DFT results

MnCoFe (Pnma), ε_[010] = -1%, uniaxial by HSE12s → calculated electronic band gap 0.00 eV
Pd2AuIn (P4/mmm) by WC → ΔH$_f$ -0.45 eV/atom
Y$_2$CN$_2$O$_2$ (P6$_3$/mmc) by DFT-PBEsol → calculated electronic band gap 3.88 eV
Ba3SSe2 (P-3m1), +2% biaxial strain in the (11-20) plane by DFT-PBEsol → volume 35.0 A^3/atom
Mo$_9$Ta$_2$ (C2/m) by EAM (force field) → Hill shear modulus 111.3 GPa, E$_{VRH}$ 290.7 GPa, Poisson's ratio from the Hill-averaged bulk and shear moduli 0.306, polycrystalline P-wave velocity 5.861 km/s, speed of sound (shear waves, polycrystal) 3.100 km/s, elastic Debye temperature θ$_D$ 409.7 K
ZrHfSe$_2$Te$_2$ (C2/m) by DFT (LDA) → density of states N(E) averaged over approximately E$_F$ ± 0.2 eV 0.188 states/eV per atom
MnCoPd2Ni8 (I4mm) by MACE-MPA-0 (machine-learned potential) → ΔH$_f$ 0.01 eV/atom
IrGe (C2/m) by optPBE-vdW → density of states N(E) averaged over approximately E$_F$ ± 0.2 eV 0.361 states/eV per atom
Cu$_2$La$_3$Ge$_4$ (C2/m) by WC (remark: doubtful: it includes the strain energy of another functional's geometry) → ΔH$_f$ -0.74 eV/atom
Sn$_3$O$_4$ (tritin tetroxide) (P2$_1$/c) by rVV10 → ΔH$_f$ -1.59 eV/atom
Ni$_2$CaGeSi (P4/nmm), lattice parameters set to CaPt$_2$GeSi values by hybrid DFT (HSE06) → density of states N(E) averaged over approximately E$_F$ ± 0.2 eV 0.407 states/eV per atom
CaRbSbCl$_6$ (P312) by PBEsol0 → volume 33.2 A^3/atom